compound  method  d$_{min}$(B–Mo), adsorbate B to surface Mo [Å]  d$_{min}$(H–Mo), adsorbate H to surface Mo [Å]  d$_{min}$(O–Mo), adsorbate O to surface Mo [Å]  B-H bond length of the adsorbed species [Å]  B-O bond length of the adsorbed species [Å]  O-H bond length of the adsorbed species [Å]
BH$_2$OH_ads on molybdenum (321)  rev-vdW-DF2  2.40  1.92  2.39  1.31  1.54  0.98